Computed values

## CdIn5 (P4/mmm)
HSE06 results
lowest q = 0 optical phonon frequency ν_opt (minus sign if imaginary): 25.85 1/cm

## RbClF (I4/mmm)
LDA results
formation enthalpy: -2.1 eV atom⁻¹

## Au2Br3Cl (Pm, No. 6)
optB86b-vdW results
near-Fermi-level density of states (DOS, window half-width ≈ 0.2 eV): 0.725 states/eV per atom

## Mn5Al2 intermetallic (R-3m, No. 166)
LDA results
near-Fermi-level density of states (DOS, window half-width ≈ 0.2 eV): 1.048 states/eV per atom
spin polarisation near the Fermi level: 41.34 %
largest atomic spin magnetic moment: 1.943 μ_B

## TiV2SiC4 (P3m1)
mBEEF results
volume per atom: 12 Å³/atom

## Hf2Ru intermetallic (I4/mmm, No. 139), on the lattice of Ti2Ru
optB88-vdW results
near-Fermi-level density of states (DOS, window half-width ≈ 0.2 eV): 0.719 states/eV per atom
Fermi-surface average of vF: 4.547 10⁵ m/s

## vanadium gallium fluoride VGaF6 (R-3, No. 148), on the lattice of NiGaF6
PBEsol results
net magnetic moment μ: 0.2 μB per atom

## Rh3Pd3Zn3InGa2 (Cmm2, No. 35), at 4 GPa
r²SCAN results
remark: without LO-TO splitting
highest-frequency Γ mode without LO–TO splitting: 245 1/cm